crystal; space group; functional; remark; energy of mixing from PbSbO2Cl and SnSbO2Cl in the Cmcm structure [meV/atom]
SnPbSb2O4Cl2; Amm2; GGA-PBEsol; doubtful: the cell and its end members may not have kept one structure; -0.459